When InAlPt5Pd in Immm is calculated with SevenNet-0 (machine-learned potential), the bulk elastic modulus is 208 GPa.